First-principles data

1. amorphous HfO₂ film surface with an areal OH density of 6.7/nm², reaction HfCl4 → HfCl3* + Cl* at a full inhibitor layer of HCOOH (bound by HCOOH + OH* → CHO2* + H2O; 6.7 per nm²), simulation cell cross-section 1.19 nm²: HSE06-D3(BJ)//r²SCAN+rVV10 (remark: not checked against measurements; one patch of a glass that a learned potential made; other bonds change too) ΔE, separated reactants → adsorbed products -0.03 eV